First-principles data

CdSe (110) [F4̄3m]/KI (110) [Fm3̄m] interface by r²SCAN+rVV10 => separation work 0.25 J/m2, shortest film–substrate distance 2.93 angstrom, interfacial dipole shift 0.75 eV
Pt2Si on Si(110), with segregated P by DFT (r2SCAN) => energy per unit interface area 0.38 J/m2